Relaxed structures from a DFT study of an N vacancy near the interface of Si3N4 on the polar faces of GaN

They can include metastable forms and reference structures, such as a clean host or a free molecule. Learned potentials proposed many of the starting structures, and made any amorphous part.

A periodic cell (Ga150H42N291Si100, net moment 1 μB), relaxed in HSE06:
583
Lattice="11.0371 11.4701 0 -11.9201 11.4701 0 -0.2932 -0.2245 23.9293" pbc="T T T"
H -4.251 10.308 0.018
H 7.207 10.327 0.043
N -1.753 12.693 0.432
N 9.741 12.698 0.477
N -0.424 18.099 0.526
N 0.025 6.606 0.569
N -2.293 4.399 0.688
N -2.742 15.868 0.665
N 2.174 8.854 0.831
N -0.933 9.629 0.782
N -7.164 11.054 0.795
N 4.328 11.117 0.811
N -4.931 13.428 0.822
N 6.567 13.441 0.825
N 3.402 14.216 0.842
N 0.316 15.039 0.822
N -5.786 16.452 0.761
N 5.701 16.461 0.761
N 1.723 20.322 0.848
N -1.379 21.102 0.804
N 0.763 3.543 0.873
N 3.057 5.762 0.887
N -3.169 7.357 0.927
N -6.213 8.07 0.906
N 5.267 8.083 0.889
N -10.228 11.886 0.884
N 1.255 11.908 0.852
N -8.089 14.151 0.874
N 2.611 17.253 0.878
N -3.615 18.825 0.932
N -4.059 10.396 1.004
N 7.423 10.408 1.025
Ga -3.184 13.962 1.238
Ga -2.245 10.965 1.305
Ga 9.239 10.97 1.335
Ga -0.037 13.152 1.347
Ga 8.313 13.968 1.267
Ga 0.413 1.661 1.4
Ga -0.528 4.86 1.433
Ga 4.754 6.261 1.411
Ga 1.785 7.023 1.366
Ga -1.342 7.836 1.354
Ga 0.847 10.185 1.38
Ga 2.939 12.398 1.449
Ga -6.233 14.637 1.409
Ga 5.262 14.654 1.408
Ga -0.977 16.344 1.401
Ga 4.311 17.727 1.42
Ga 1.329 18.496 1.363
Ga -1.788 19.309 1.357
Ga 0.398 21.64 1.415
Ga 2.584 4.068 1.48
Ga -3.625 5.563 1.461
Ga -7.563 9.316 1.516
Ga 3.922 9.349 1.483
Ga -5.388 11.732 1.456
Ga 6.11 11.755 1.484
Ga -8.538 12.338 1.482
Ga 2.132 15.565 1.468
Ga -4.073 17.027 1.451
Ga -4.477 8.61 1.559
Ga 7.003 8.617 1.56
N -2.675 2.504 3.284
N 1.691 7.088 3.348
N -1.374 7.844 3.312
N -2.262 10.937 3.286
N 9.222 10.937 3.313
N -0.09 13.217 3.324
N -3.126 13.976 3.259
N -0.959 16.306 3.324
N -1.816 19.316 3.318
N 0.358 1.732 3.368
N 2.569 3.994 3.419
N -0.513 4.825 3.35
N -3.602 5.548 3.382
N 4.817 6.317 3.38
N -7.573 9.354 3.43
N 3.912 9.369 3.402
N 0.814 10.126 3.352
N -5.39 11.66 3.406
N 6.1 11.673 3.424
N -8.445 12.404 3.427
N 3.036 12.429 3.399
N -6.27 14.729 3.37
N 5.217 14.736 3.37
N 2.123 15.477 3.407
N -4.045 17.018 3.372
N 4.371 17.784 3.39
N 1.243 18.558 3.353
N 0.37 21.586 3.385
N -4.478 8.609 3.463
N 7.004 8.614 3.464
Ga -4.909 13.463 3.95
Ga 0.802 3.504 4.011
Ga -2.269 4.267 3.993
Ga 3.025 5.803 3.971
Ga -0.054 6.598 4.011
Ga -3.13 7.333 4.017
Ga 5.23 8.085 4.048
Ga 2.123 8.863 4.005
Ga -0.951 9.648 3.962
Ga -4.024 10.423 4.003
Ga 7.46 10.426 4.016
Ga 4.345 11.164 4.046
Ga -10.238 11.912 4.01
Ga 1.24 11.928 3.965
Ga -1.833 12.707 3.975
Ga 9.649 12.704 4.012
Ga 6.575 13.475 3.968
Ga -8.019 14.196 4.032
Ga 3.461 14.215 4.022
Ga 0.355 14.985 3.988
Ga -2.711 15.737 3.974
Ga -5.817 16.497 4.013
Ga 5.662 16.502 4.025
Ga 2.578 17.28 3.984
Ga -0.499 18.069 4.018
Ga -3.571 18.802 4.015
Ga 1.675 20.324 4.038
Ga -1.393 21.113 3.993
Ga -6.249 8.077 4.066
Ga -7.133 11.147 4.07
N -2.268 4.274 5.943
N 3.019 5.8 5.934
N -0.96 9.648 5.918
N 1.242 11.936 5.937
N -1.835 12.695 5.936
N -4.917 13.453 5.923
N 6.567 13.464 5.938
N 0.361 14.991 5.942
N -2.709 15.746 5.926
N -1.389 1.222 5.974
N 0.805 3.507 5.963
N -5.366 5.036 5.966
N -0.073 6.579 5.955
N -3.143 7.341 5.956
N -6.256 8.093 5.999
N 5.228 8.095 5.981
N -9.354 8.872 5.985
N 2.128 8.876 5.951
N -4.032 10.41 5.953
N 7.457 10.416 5.964
N -7.14 11.153 6.01
N 4.345 11.166 5.986
N -10.237 11.923 5.98
N -8.021 14.206 5.98
N 3.46 14.225 5.969
N -5.805 16.499 5.954
N 2.575 17.281 5.95
N -0.514 18.055 5.965
N -3.578 18.813 5.954
N -1.397 21.117 5.952
Ga 0.376 1.73 6.639
Ga -2.717 2.493 6.6
Ga 2.575 4.019 6.593
Ga -0.503 4.786 6.593
Ga -3.598 5.552 6.571
Ga 4.781 6.296 6.578
Ga 1.708 7.081 6.567
Ga -1.382 7.877 6.584
Ga -4.478 8.623 6.578
Ga 7.006 8.626 6.569
Ga -7.589 9.367 6.622
Ga 3.895 9.376 6.585
Ga -10.676 10.148 6.637
Ga 0.801 10.157 6.582
Ga -2.271 10.915 6.591
Ga 9.214 10.911 6.63
Ga -5.364 11.676 6.597
Ga 6.121 11.683 6.593
Ga -8.477 12.431 6.631
Ga 3.004 12.445 6.592
Ga -0.071 13.211 6.595
Ga -3.163 13.964 6.573
Ga -6.25 14.709 6.585
Ga 5.23 14.718 6.594
Ga 2.129 15.499 6.594
Ga -0.947 16.263 6.59
Ga -4.039 17.024 6.559
Ga 4.337 17.768 6.606
Ga 1.262 18.554 6.604
Ga -1.824 19.347 6.61
N 2.574 4.014 8.549
N -0.492 4.788 8.543
N -3.603 5.563 8.508
N 4.782 6.282 8.52
N 1.708 7.082 8.504
N -1.382 7.902 8.529
N -4.488 8.625 8.522
N 7 8.633 8.509
N 3.894 9.366 8.52
N 0.8 10.159 8.544
N -2.281 10.917 8.547
N 3.006 12.452 8.54
N -3.17 13.971 8.525
N -6.259 14.702 8.535
N 5.223 14.711 8.545
N -0.939 16.271 8.542
N -4.046 17.04 8.497
N 1.261 18.559 8.547
N 0.382 1.73 8.611
N -2.721 2.498 8.553
N -6.698 6.287 8.555
N -7.594 9.354 8.562
N -10.672 10.147 8.608
N 9.21 10.912 8.593
N -5.381 11.663 8.558
N 6.113 11.671 8.553
N -8.481 12.433 8.585
N -0.07 13.217 8.56
N 2.127 15.497 8.553
N -1.824 19.377 8.561
Ga -2.276 4.3 9.14
Ga -0.065 6.602 9.113
Ga -3.15 7.353 9.121
Ga -6.25 8.081 9.146
Ga 5.236 8.077 9.093
Ga 2.123 8.864 9.145
Ga 4.319 11.159 9.138
Ga -2.724 15.772 9.123
Ga -5.799 16.484 9.137
Ga -3.597 18.827 9.13
Ga -1.396 1.23 9.22
Ga 0.835 3.518 9.246
Ga -5.355 5.018 9.165
Ga 3.007 5.797 9.171
Ga -9.353 8.858 9.232
Ga -0.951 9.681 9.236
Ga -4.044 10.398 9.182
Ga 7.436 10.398 9.198
Ga -7.166 11.14 9.184
Ga 1.257 11.934 9.209
Ga -1.841 12.702 9.171
Ga -4.931 13.446 9.178
Ga 6.55 13.453 9.193
Ga -8.028 14.219 9.214
Ga 3.45 14.229 9.206
Ga 0.381 14.994 9.229
Ga 2.561 17.275 9.207
Ga -0.511 18.078 9.154
Ga -10.222 11.914 9.294
Ga -1.383 21.146 9.304
N -0.075 6.639 11.03
N -3.139 7.372 11.037
N 5.244 8.033 11.016
N -2.735 15.808 11.047
N -3.603 18.848 11.049
N -2.277 4.336 11.066
N -5.339 4.982 11.118
N 2.993 5.804 11.115
N -6.236 8.043 11.083
N 2.128 8.849 11.086
N -7.206 11.089 11.121
N 4.283 11.118 11.07
N -1.861 12.715 11.112
N -4.926 13.425 11.145
N -5.79 16.445 11.085
N -0.532 18.117 11.077
N -1.418 1.245 11.167
N 0.841 3.541 11.24
N -9.344 8.832 11.189
N -4.06 10.392 11.153
N 7.417 10.389 11.175
N 1.263 11.938 11.157
N 6.549 13.437 11.163
N -8.026 14.226 11.169
N 3.447 14.238 11.161
N 0.373 15.014 11.227
N 2.547 17.284 11.156
N -0.957 9.742 11.25
N -10.215 11.902 11.271
N -1.378 21.207 11.343
Ga -0.511 4.874 11.649
Ga 3.927 9.296 11.601
Ga -2.711 2.568 11.726
Ga -3.605 5.618 11.727
Ga -6.689 6.248 11.708
Ga 4.786 6.248 11.663
Ga 1.666 7.07 11.732
Ga -1.391 7.903 11.716
Ga -4.482 8.582 11.705
Ga 6.963 8.579 11.716
Ga -5.451 11.626 11.718
Ga 6.027 11.636 11.72
Ga -3.147 14.029 11.688
Ga -6.252 14.678 11.748
Ga -0.979 16.343 11.655
Ga -4.068 17.083 11.707
Ga -7.555 9.276 11.752
Ga 0.886 10.157 11.841
Ga -2.36 11.004 11.837
Ga 3.022 12.433 11.826
Ga -0.09 13.19 11.809
Ga 5.215 14.684 11.775
Ga 1.204 18.528 11.832
Ga -1.871 19.371 11.77
Ga 0.357 1.731 11.871
Ga 2.621 4.062 11.938
Ga 9.118 10.997 11.884
Ga -8.44 12.433 11.873
Ga 2.151 15.527 11.917
Ga -10.554 10.112 12.016
H 0.247 1.619 13.424
H -8.208 12.589 13.447
H 3.214 12.554 13.403
H -0.185 12.958 13.355
N -2.947 14.397 13.541
N -2.556 2.954 13.584
N -0.648 5.218 13.579
N -3.37 5.768 13.641
N -6.456 6.081 13.601
N 4.992 6.086 13.552
N -1.472 7.827 13.62
N -4.489 8.264 13.596
N 6.889 8.254 13.616
N 4.049 8.75 13.552
N -5.795 11.498 13.558
N 5.671 11.501 13.558
N -1.161 16.679 13.588
N -3.891 17.199 13.625
N 1.411 7.227 13.661
N -7.426 8.655 13.742
N 1.466 9.98 13.704
N -2.032 19.282 13.674
N 3.04 4.261 13.81
N 2.49 15.755 13.797
N 0.886 18.633 13.756
H 4.33 9.669 13.934
N -2.876 11.457 13.921
N -6.282 14.583 13.863
N 5.128 14.583 13.899
H 0.034 4.572 14.006
N -9.884 9.842 13.957
N 8.578 11.445 13.981
H -0.488 16.023 14.012
Si -2.291 4.576 14.097
Si -3.062 7.41 14.149
H -7.224 9.588 14.128
H -5.304 14.825 14.057
H 6.098 14.853 14.098
Si -2.789 16.025 14.073
Si -0.185 6.87 14.247
Si -5.978 7.591 14.193
Si 5.371 7.603 14.169
Si 2.353 8.565 14.181
Si -3.634 18.84 14.18
Si -7.265 16.08 14.338
Si -0.738 18.319 14.281
Si 4.091 16.112 14.36
H 0.693 2.801 14.53
H -2.143 10.955 14.474
H 9.339 10.957 14.51
H -0.001 14.113 14.456
Si 1.921 19.812 14.481
Si -4.495 11.173 14.614
Si -6.247 12.824 14.608
Si 5.197 12.804 14.615
Si 6.941 11.132 14.652
Si -3.045 13.168 14.713
Si 8.43 13.176 14.746
Si 0.825 10.606 15.106
N 0.092 14.868 15.137
N 0.699 3.562 15.212
Si 2.314 4.121 15.342
Si -10.521 10.647 15.255
N -4.614 12.835 15.3
N 6.845 12.799 15.337
Si 1.708 15.387 15.266
N 1.075 12.237 15.546
N -10.315 12.325 15.527
N -1.197 22.183 15.634
N -0.831 10.636 15.657
N -2.741 15.753 15.735
N -2.181 4.371 15.767
N -1.269 1.913 15.864
N 5.281 7.538 15.9
N -5.771 7.639 15.903
N -2.978 7.841 15.857
N 6.419 10.063 15.882
N -4.877 10.166 15.915
N 4.19 11.923 15.896
N -7.222 12.011 15.913
N -1.8 13.28 15.933
N 2.886 14.21 15.851
N -3.684 19.211 15.902
N -0.285 6.82 16.008
N -8.53 14.364 15.98
N -0.945 18.247 16.02
N 4.212 16.312 16.084
N -7.028 16.368 16.085
Si -0.744 3.54 16.171
N -8.675 8.029 16.161
Si -1.316 14.914 16.166
Si -0.027 0.851 16.273
N 2.286 5.602 16.341
Si -0.536 12.231 16.314
Si 2.57 12.641 16.289
Si -8.833 12.759 16.304
H -2.329 5.173 16.363
Si -4.418 8.578 16.429
H -2.935 16.52 16.363
N 1.454 16.735 16.399
Si 6.724 8.445 16.46
Si 2.768 8.925 16.473
Si 4.04 6.335 16.626
N 1.31 9.76 16.603
Si -1.615 7.563 16.881
Si -7.097 7.929 16.883
N -10.2 10.008 16.879
Si 5.195 10.826 16.915
Si -6.19 10.876 16.901
Si -2.268 19.026 16.894
H 5.955 13.539 17.017
Si 4.053 14.824 16.974
H -5.576 13.633 17.126
Si -7.427 15.008 17.114
Si -0.014 17.232 17.142
Si 0.734 5.873 17.155
Si -0.25 10.104 17.227
Si 2.954 16.878 17.198
Si -0.823 21.664 17.246
N -7.235 9.588 17.481
N 4.046 9.582 17.512
N -0.246 4.272 17.607
Si -8.967 9.159 17.581
N -0.888 15.688 17.602
N 5.238 13.851 17.679
H -4.628 6.077 17.811
N -6.291 13.901 17.805
N -1.107 8.879 17.922
N 2.199 12.812 17.948
H -5.183 17.48 17.904
N -1.689 20.389 17.865
N -0.097 0.321 17.977
N -0.482 11.693 18
N -9.283 12.812 17.952
N -2.028 6.414 18.069
N -4.375 8.766 18.14
N 7.007 8.797 18.143
N 6.358 11.574 18.128
N -2.609 17.889 18.121
N 3.601 18.177 18.087
N -5.069 11.584 18.165
N 3.026 15.482 18.197
N 4.09 6.7 18.329
H -9.903 12.081 18.27
N 3.444 4.03 18.384
H 1.778 12.027 18.422
N 0.672 6.775 18.646
H -3.104 13.53 18.578
N 0.101 18.225 18.575
Si -3.509 5.995 18.766
Si 3.818 8.379 18.812
Si 7.394 10.402 18.826
H 8.295 13.657 18.831
Si -4.081 10.354 18.87
Si 2.223 14.203 18.948
Si -4.07 17.444 18.862
Si -1.364 3.917 18.987
Si -9.242 14.126 19.026
Si -1.873 15.336 19.043
N -1.758 2.238 19.064
Si 5.49 12.806 19.106
N -2.223 13.632 19.075
Si -6.027 12.698 19.154
N -3.106 4.423 19.298
N -9.363 8.817 19.311
Si -1.062 0.704 19.388
Si 3.926 5.314 19.411
Si -0.862 6.499 19.354
N 9.013 10.715 19.412
Si -1.492 12.109 19.401
N -3.597 15.862 19.36
Si -1.405 17.976 19.372
N -2.452 10.64 19.473
N 2.299 8.657 19.636
Si -1.297 9.269 19.617
Si -1.837 20.767 19.576
Si -4.948 8.115 19.702
Si 6.519 8.248 19.727
Si 3.826 17.757 19.8
N -6.95 11.339 19.944
N 0.824 14.486 19.949
Si 1.128 18.718 19.906
N 1.263 2.924 20.004
N 4.594 11.531 19.973
N -0.561 4.963 20.083
Si 1.629 7.123 20.099
N 4.878 8.446 20.107
N -1.019 16.439 20.065
N -3.944 6.852 20.224
N -6.562 7.919 20.245
N -8.113 13.662 20.21
N 3.33 13.819 20.175
N -6.518 16.117 20.167
N 4.986 16.405 20.157
N 2.099 17.328 20.241
N 2.451 5.606 20.329
N -1.533 7.752 20.313
N -4.809 9.742 20.308
N 6.801 9.875 20.35
N 5.958 13.998 20.32
N -4.53 18.37 20.292
N -2.089 19.254 20.288
Si -4.357 4.089 20.41
N -5.453 13.766 20.446
Si -4.828 15.387 20.43
N -9.797 11.725 20.53
N 1.744 11.77 20.529
N -0.483 21.325 20.524
N 0.068 9.84 20.575
Si -9.772 10.009 20.558
Si 0.657 16.117 20.596
Si 1.045 4.535 20.651
Si 1.823 10.025 20.667
Si -6.679 9.707 20.788
Si -8.161 12.081 20.839
Si 3.352 12.252 20.849
Si 4.455 14.874 20.752
Si 4.948 10.024 20.851
Si -6.954 14.602 20.888
Si 1.13 1.531 21.097
H -0.295 10.665 21.068
N -0.898 12.372 21.131
Si 0.714 13.056 21.052
H -0.842 22.132 21.051
N -0.487 0.894 21.154
Si -2.752 7.355 21.454
N 0.209 18.823 21.514
Si -3.259 18.859 21.477
H -0.345 19.676 21.454
N 0.714 7.289 21.646
H 0.214 8.175 21.563
N -8.329 9.856 21.655
N 3.252 10.024 21.744
Si -4.193 10.061 21.911
Si 7.371 10.154 21.953
N -3.526 11.715 22.135
N -4.106 4.307 22.157
N 7.983 11.795 22.184
N -4.573 15.722 22.159
N -3.251 8.717 22.314
H -4.346 12.295 22.335
N 0.309 16.299 22.306
N -2.406 17.49 22.343
N 0.729 4.766 22.358
N -1.934 6.006 22.373
N 8.233 8.758 22.364
N -5.934 10.102 22.396
N 5.645 10.303 22.447
N 4.086 15.162 22.411
Si -1.633 1.256 22.53
H 5.439 6.052 22.507
N -7.855 12.337 22.508
N 3.691 12.49 22.511
Si -2.099 12.701 22.491
N 1.247 13.788 22.529
N -1.801 14.482 22.503
N -7.362 14.992 22.493
N 1.669 2.247 22.58
N -1.353 3.008 22.55
H -5.934 6.153 22.568
H 7.18 12.303 22.566
Si -0.636 17.7 22.628
Si -0.183 6.181 22.69
Si -2.507 4.379 22.84
Si -2.964 15.845 22.817
Si -6.139 16.153 22.941
Si 5.368 16.218 22.938
Si -7.41 10.767 22.975
Si 4.122 10.918 23.008
Si 2.999 13.936 23.049
Si -0.067 14.818 23.029
Si 0.373 3.302 23.088
Si -8.505 13.802 23.089
H 1.938 8.624 23.742
H -1.303 9.38 23.693
H -1.742 20.864 23.715
H -3.508 7.288 23.846
H -6.471 7.903 23.818
H 5.011 7.9 23.801
H 1.486 20.109 23.758
H -3.949 18.764 23.854
